Computed values

BN, N primary knock-on atom (PKA), hexagonal BN structure, atom with 3 B neighbours, 192 atoms at 0 K, lattice from r2SCAN+rVV10, recoil direction [0 -1 1 0.32] (63° from a bond), passing 1.2 Å from the B atom 2.6 Å along the path, one run with a 24.8 eV recoil; r²SCAN molecular dynamics; potential energy relative to the perfect crystal at 2.43 fs: 3.17 eV; potential energy relative to the perfect crystal at 3.67 fs: 5.58 eV; potential energy relative to the perfect crystal at 5.63 fs: 9.01 eV; potential energy relative to the perfect crystal at 7.78 fs: 12.06 eV; potential energy relative to the perfect crystal at 12.04 fs: 14.73 eV; potential energy relative to the perfect crystal at 17.4 fs: 15.62 eV
WS2, S primary knock-on atom (PKA), 2H polytype, coordinated by 3 W, 150-atom supercell, T = 0 K, r2SCAN+rVV10 lattice parameters, recoil direction about 3° from [000-1] and 128° from the direction to a bonded neighbor, impact parameter 0.2 Å with the W atom 4.7 Å ahead, single trajectory at a recoil energy of 9.09 eV; r2SCAN (remark: not checked against measurements); highest potential energy of any trajectory frame, referenced to the ideal crystal: 8.58 eV